a-Al$_{27.3}$Ba$_{8.8}$Si$_{7.9}$O$_{37}$N$_{19}$ by r²SCAN with HSE06's shift (remark: a learned potential made the glass) => theoretical band gap energy by the Tauc method 4.29 eV, n(633 nm) 1.832
amorphous Ta82Hf18 oxide by r²SCAN with HSE06's shift (remark: a learned potential made the glass) => theoretical band gap energy by the Tauc method 4.77 eV, n(633 nm) 2.099
amorphous Sn52Zn25Zr13W10 oxide by r²SCAN with HSE06's shift (remark: a learned potential made the glass) => theoretical band gap energy by the Tauc method 3.40 eV, n(633 nm) 2.048
a-La$_{16.6}$Si$_{12.6}$Ti$_{6.9}$O$_{63.9}$ by r²SCAN with HSE06's shift (remark: a learned potential made the glass) => theoretical band gap energy by the Tauc method 4.65 eV, n(633 nm) 1.919
amorphous germanium-arsenic-selenium (40 at.% Ge, 21 at.% As and 39 at.% Se) by r²SCAN with HSE06's shift (remark: a learned potential made the glass; this method failed a lab check: Tauc gap, between like materials) => theoretical band gap energy by the Tauc method 0.824 eV
amorphous Ge33Se35Te32 by r²SCAN with HSE06's shift (remark: a learned potential made the glass; this method failed a lab check: Tauc gap, between like materials) => theoretical band gap energy by the Tauc method 0.926 eV
a-B$_{17.4}$Si$_{13.4}$Ge$_{5.4}$O$_{63.8}$ by r²SCAN with HSE06's shift (remark: a learned potential made the glass) => theoretical band gap energy by the Tauc method 6.78 eV, n(633 nm) 1.479
amorphous Zr44La22Al20Hf14 oxide by r²SCAN with HSE06's shift (remark: a learned potential made the glass) => theoretical band gap energy by the Tauc method 5.34 eV, n(633 nm) 2.050
a-Si$_{28.2}$Al$_{10.4}$O$_{39.9}$N$_{21.5}$ by r²SCAN with HSE06's shift (remark: a learned potential made the glass) => theoretical band gap energy by the Tauc method 5.27 eV, n(633 nm) 1.735
a-Zr$_{0.81}$Hf$_{0.14}$Si$_{0.05}$O$_{0.8}$N$_{0.8}$ by r²SCAN with HSE06's shift (remark: a learned potential made the glass) => theoretical band gap energy by the Tauc method 3.06 eV, n(633 nm) 2.577
a-Si$_{37.1}$Zr$_{2.8}$O$_{21.1}$N$_{39.1}$ by r²SCAN with HSE06's shift (remark: a learned potential made the glass) => theoretical band gap energy by the Tauc method 3.83 eV, n(633 nm) 1.920
amorphous arsenic-selenium-sulfur (39 at.% As, 42 at.% Se and 19 at.% S) by r²SCAN with HSE06's shift (remark: a learned potential made the glass; this method failed a lab check: Tauc gap, between like materials) => theoretical band gap energy by the Tauc method 1.72 eV
a-Ta$_{16.7}$Hf$_{9.6}$Si$_{2.8}$Al$_{1.9}$O$_{69.1}$ by r²SCAN with HSE06's shift (remark: a learned potential made the glass) => theoretical band gap energy by the Tauc method 4.81 eV, n(633 nm) 2.015
amorphous Ge26Sb13As5Se56 by r²SCAN with HSE06's shift (remark: a learned potential made the glass; this method failed a lab check: Tauc gap, between like materials) => theoretical band gap energy by the Tauc method 1.26 eV
a-La$_{10.2}$Te$_{24.9}$O$_{65}$ by r²SCAN with HSE06's shift (remark: a learned potential made the glass) => theoretical band gap energy by the Tauc method 3.74 eV, n(633 nm) 2.074
amorphous Al66Mg25P9 oxide by r²SCAN with HSE06's shift (remark: a learned potential made the glass) => theoretical band gap energy by the Tauc method 5.44 eV, n(633 nm) 1.628
amorphous tin-germanium-selenium-sulfur (13 at.% Sn, 27 at.% Ge, 40 at.% Se and 20 at.% S) by r²SCAN with HSE06's shift (remark: a learned potential made the glass; this method failed a lab check: Tauc gap, between like materials) => theoretical band gap energy by the Tauc method 1.49 eV
a-Hf$_{34.4}$Al$_{2.6}$O$_{43.5}$N$_{19.5}$ by r²SCAN with HSE06's shift (remark: a learned potential made the glass) => theoretical band gap energy by the Tauc method 3.56 eV, n(633 nm) 2.334
a-Hf$_{21.5}$La$_{7.6}$Zr$_{5.5}$O$_{65.4}$ by r²SCAN with HSE06's shift (remark: a learned potential made the glass) => theoretical band gap energy by the Tauc method 5.40 eV, n(633 nm) 2.083
a-Ta$_{25.1}$Ge$_{4.1}$O$_{70.8}$ by r²SCAN with HSE06's shift (remark: a learned potential made the glass) => theoretical band gap energy by the Tauc method 4.77 eV, n(633 nm) 2.015
a-Al$_{38.8}$Sc$_{4.3}$O$_{41.6}$N$_{15.4}$ by r²SCAN with HSE06's shift (remark: a learned potential made the glass) => theoretical band gap energy by the Tauc method 4.69 eV, n(633 nm) 1.845
a-Zr$_{18.6}$Ta$_{10.7}$Ti$_{2.2}$O$_{68.5}$ by r²SCAN with HSE06's shift (remark: a learned potential made the glass) => theoretical band gap energy by the Tauc method 4.48 eV, n(633 nm) 2.192
amorphous Si80Ca20 oxynitride with 37% N by r²SCAN with HSE06's shift (remark: a learned potential made the glass) => theoretical band gap energy by the Tauc method 5.39 eV, n(633 nm) 1.735
a-La$_{24.5}$Hf$_{15.7}$O$_{43}$N$_{16.7}$ by r²SCAN with HSE06's shift (remark: a learned potential made the glass) => theoretical band gap energy by the Tauc method 3.34 eV, n(633 nm) 2.263
a-Zr$_{28.7}$Hf$_{5}$Si$_{1.8}$O$_{51.6}$N$_{12.9}$ by r²SCAN with HSE06's shift (remark: a learned potential made the glass) => theoretical band gap energy by the Tauc method 3.74 eV, n(633 nm) 2.321
a-Hf$_{17.2}$Ta$_{8.9}$La$_{6.9}$O$_{67}$ by r²SCAN with HSE06's shift (remark: a learned potential made the glass) => theoretical band gap energy by the Tauc method 5.10 eV, n(633 nm) 2.072
a-Ta$_{23}$Ti$_{3.8}$Zr$_{2.7}$O$_{70.5}$ by r²SCAN with HSE06's shift (remark: a learned potential made the glass) => theoretical band gap energy by the Tauc method 4.51 eV, n(633 nm) 2.144
a-Si$_{14.8}$Sr$_{14.8}$Al$_{10.4}$O$_{60}$ by r²SCAN with HSE06's shift (remark: a learned potential made the glass) => theoretical band gap energy by the Tauc method 5.91 eV, n(633 nm) 1.621
a-Al$_{15.1}$Hf$_{11.8}$Zr$_{9}$O$_{64.2}$ by r²SCAN with HSE06's shift (remark: a learned potential made the glass) => theoretical band gap energy by the Tauc method 5.38 eV, n(633 nm) 1.973
amorphous Hf79La14Si7 oxide by r²SCAN with HSE06's shift (remark: a learned potential made the glass) => theoretical band gap energy by the Tauc method 5.56 eV, n(633 nm) 2.037
a-Hf$_{22.1}$Zr$_{7.5}$Al$_{2.4}$Sc$_{2}$O$_{65.9}$ by r²SCAN with HSE06's shift (remark: a learned potential made the glass) => theoretical band gap energy by the Tauc method 5.24 eV, n(633 nm) 2.110
amorphous Hf55Zr33Si12 oxynitride with 20% N by r²SCAN with HSE06's shift (remark: a learned potential made the glass) => theoretical band gap energy by the Tauc method 3.95 eV, n(633 nm) 2.210